DFT results

r²SCAN run on NiSi2 (space group Cmce) finished: phonon contribution to the Helmholtz free energy (T = 50 K) = 50 meV atom⁻¹, phonon contribution to the Helmholtz free energy (T = 100 K) = 49 meV atom⁻¹, phonon contribution to the Helmholtz free energy (T = 200 K) = 39 meV atom⁻¹, phonon contribution to the Helmholtz free energy (T = 298 K) = 20 meV atom⁻¹, phonon contribution to the Helmholtz free energy (T = 600 K) = -76 meV atom⁻¹, phonon contribution to the Helmholtz free energy (T = 1000 K) = -262 meV atom⁻¹
r2SCAN with spin–orbit coupling run on enargite-type copper selenophosphate (remark: The undoped crystal's own electrons and holes change the coefficient by 10 μV/K or more up to 10¹⁹ per cm³ at 600 K and up to 10²⁰ at 900 K, and the second set's often at heavier doping and lower temperature too. Those values, of which some even have their sign reversed, hang on the gap, and on giving electrons and holes the same relaxation time. r2SCAN usually makes a gap too narrow. HSE06 gives these bands a gap of 1.02 eV) finished: intrinsic thermopower at room temperature = -370 μV K⁻¹, intrinsic thermopower at 600 K = -183 μV K⁻¹, intrinsic thermopower at 900 K = -107 μV K⁻¹